Formula & Space group & Case & Method & Remark & Result & experimental value \\
\hline
orthorhombic InAlZnZr & #47 & - & optPBE-vdW & - & DOS within ~0.4 eV of E$_F$ 0.293 states/eV per atom; ω$_{max}$(Γ) of the simulation cell 294.5 cm^-1 & - \\
trigonal GaAgTe$_2$ & #156 & - & revTPSS & doubtful: it includes the strain energy of another functional's geometry & formation energy 0.11 eV/atom & GaAgTe2 (I-42d): formation enthalpy = -119.6 kJ/mol (298 K, EMF) \\
Sb2SiO5 & Cmc21 & - & r2SCAN meta-GGA & doubtful: it relaxed to a cell whose proportions differ from the given one's by over 8% & electron effective mass m* 0.49 m_0 & - \\
Sc2SbAsO6 & R3m & +1.6% biaxial strain in the (10-10) plane & HSE06 hybrid DFT & - & volume 15.0 Å³/atom & - \\